Calculated properties

| crystal | case | method | remark | decadic logarithm of the kinetic constant for passing over the barrier, k in s⁻¹, at 100 °C | decadic logarithm of the kinetic constant for passing over the barrier, k in s⁻¹, at 200 °C | decadic logarithm of the kinetic constant for passing over the barrier, k in s⁻¹, at 300 °C | decadic logarithm of the kinetic constant for passing over the barrier, k in s⁻¹, at 400 °C |
|---|---|---|---|---|---|---|---|
| amorphous SiO2 with a surface OH concentration of 4.1 per nm² | reaction O-H* + O-Ni(acac)* → (O)2Ni* + Hacac (later ligand exchange; following O-H* + Ni(acac)2 → O-Ni(acac)* + Hacac; the grafted Ni is bonded to one O, one OH and one Si of the surface), lateral cell area of 1.45 nm² | transition-state theory on RPBE//r2SCAN+rVV10 | r2SCAN+rVV10 missed its lab check on barriers; a second program differs on some of this step's energies; a spin crossing wasn't calculated; a structure isn't fully relaxed; one patch of a glass that a learned potential made; the products lie above the transition state | 5.0 | 6.6 | 7.6 | 8.3 |